Computed values

crystal; symmetry; functional; average distance from Au to its 6 nearest neighbors [Å]; average distance from Ag to its 6 nearest neighbors [Å]
Cs3AgAuI; C2/c; DFT-HSE06; 3.802; 3.893